- clean Ir(111), reaction TiCl3* → TiCl2* + Cl* (further dissociation; following TiCl4 → TiCl3* + Cl*; the grafted Ti is bonded to three Ir of the surface), 1.02 nm² slab cell: RPBE//r2SCAN+rVV10 (remark: not checked against measurements) energy change of the reaction 0.37 eV, best-site reaction energy to the product, among the sites sampled 0.34 eV
- a-SiO<sub>2</sub> slab with 4.1 surface OH per nm², reaction AlMe2(OiPr) → AlC4H10O* + CH3* (AlMe2(OiPr) = isopropoxodimethylaluminium), lateral cell area: 1.45 nm²: r2SCAN+rVV10 (remark: not checked against measurements; one patch of a glass that a learned potential made; the slab has a lower form) reaction energy to the adsorbed products, relative to the separated reactants -2.13 eV